| crystal | symmetry | theory | result |
|---|---|---|---|
| BaTiRuP2 | I-4m2 | r²SCAN | principal EFG component Vzz at the Ba site -10.6 ×10²¹ V/m²; electric field gradient asymmetry η at the barium nucleus 0.00; size of the Ba NMR quadrupolar coupling CQ 60.6 MHz; highest zero-field quadrupole resonance frequency of the Ba nuclei 30.3 MHz; principal EFG component Vzz at the Ti site 4.55 ×10²¹ V/m²; electric field gradient asymmetry η at the titanium nucleus 0.00 |
| YNi₇O₁₂ | #204 | r2SCAN+U | shortest Ni–O distance 1.87 Å; shortest Y–O distance 2.54 Å |
| Ni2SbAs | Pbcm | HSE06 | calculated band gap including spin-orbit coupling 0.00 eV |
| Ti₄CrGa₃ | #139 | r²SCAN | principal EFG component Vzz at the Ti site -2.96 ×10²¹ V/m²; electric field gradient asymmetry η at the titanium nucleus 0.55; size of the Ti NMR quadrupolar coupling CQ 17.7 MHz; highest zero-field quadrupole resonance frequency of the Ti nuclei 3.67 MHz; principal EFG component Vzz at the Cr site 0.84 ×10²¹ V/m²; electric field gradient asymmetry η at the chromium nucleus 0.00 |
| CsAgPb₂Cl₆ | #1 | r2SCAN+rVV10 shifted to the HSE06 gap | energy at which direct absorption first reaches 1 per micrometre 3.88 eV; calculated energy difference ΔE (absorption onset minus band gap) 0.17 eV; energy at which direct absorption first reaches 10 per micrometre 4.16 eV; direct absorption coefficient at 589 nm 0.00 per μm; ideal solar cell efficiency for a 0.5 μm thick absorber with direct absorption only 0.1 % |
| YICl | C2/m | r2SCAN+rVV10 | principal EFG component Vzz at the Y site -2.18 ×10²¹ V/m²; electric field gradient asymmetry η at the yttrium nucleus 0.39; principal EFG component Vzz at the I site 9.69 ×10²¹ V/m²; electric field gradient asymmetry η at the iodine nucleus 0.31; size of the I NMR quadrupolar coupling CQ 161 MHz; highest zero-field quadrupole resonance frequency of the I nuclei 47.5 MHz |
| K₂Dy₂NpSe₆ | #12 | r2SCAN+rVV10 | effective mass of electrons along the crystallographic b axis 2.2 mₑ; me* along a 5.5 mₑ |
| Nb₆TeSe₂ | #12 | r2SCAN+rVV10 | ωp 2.55 eV; root mean square (RMS) electron velocity on the Fermi surface 2.71 ×10⁵ m/s; product of resistivity and mean free path 24.2 ×10⁻¹⁶ Ω m²; minimum plasma frequency 1.70 eV; ωp,max 2.89 eV; ρλ along the most favorable axis 19.7 ×10⁻¹⁶ Ω m² |